With DFT (LDA), we obtain for a bilayer of GaSe-type GaInSe2 (Se-Ga-In-Se from the bottom) in AbbA AbbA stacking (site order: bottom to top, uppercase = anion) (remark: not checked against measurements) an energy difference ΔE from the AbbA BccB stacking order of 70.96 meV per unit cell, an interlayer distance between facing atomic planes of 3.742 Å and a potential step ΔV (upper minus lower vacuum) of -406.7 mV.

Calculations on a bilayer of GaSe-type Ga2SSe (Se-Ga-Ga-S from the bottom) on GaS in AbbA CaaC stacking (anion positions in capital letters, lowest plane first, strained to remove the lattice mismatch) with optB86b-vdW (remark: not checked against measurements; sensitive to the choice of valence shells) yield an energy difference ΔE from the AbbA BccB stacking order of -3.05 meV per unit cell and an interlayer distance between facing atomic planes of 3.182 Å.

With HSE06-D3(BJ) on r2SCAN+rVV10 geometries, we obtain for a parallel bilayer of GaSe midway between AbbA BccB and AbbA CaaC stacking (at +4% biaxial strain, sites lettered from the bottom, anions in capitals) (remark: not checked against measurements; sensitive to the layer spacing, which this method didn't relax) an energy difference ΔE from the AbbA BccB stacking order of 26.08 meV per unit cell.

Calculations on a bilayer of GaSe-type Ga2SSe (S-Ga-Ga-Se from the bottom) on GaSe midway between AbbA BccB and AbbA CaaC stacking (anion positions in capital letters, lowest plane first, strained to remove the lattice mismatch) with rev-vdW-DF2 (remark: not checked against measurements; sensitive to the choice of valence shells) yield an energy difference ΔE from the AbbA BccB stacking order of 15.93 meV per unit cell and an interlayer distance between facing atomic planes of 3.283 Å.

Calculations on a parallel bilayer of GaSe-type AlTe in AbbA AbbA stacking (site order: bottom to top, uppercase = anion) with rev-vdW-DF2 (remark: not checked against measurements; sensitive to the choice of valence shells) yield an energy difference ΔE from the AbbA BccB stacking order of 83.32 meV per unit cell and an interlayer distance between facing atomic planes of 4.216 Å.

Calculations on a bilayer of GaSe-type In2SSe (S-In-In-Se from the bottom) in AbbA CaaC stacking (site order: bottom to top, uppercase = anion) with DFT (LDA) (remark: not checked against measurements) yield an energy difference ΔE from the AbbA BccB stacking order of 2.71 meV per unit cell, an interlayer distance between facing atomic planes of 2.853 Å, a potential step ΔV (upper minus lower vacuum) of 333.2 mV, an in-plane rigid-layer mode frequency of 14.7 cm⁻¹ and a LB mode frequency (rigid-layer approximation) of 25.8 cm⁻¹.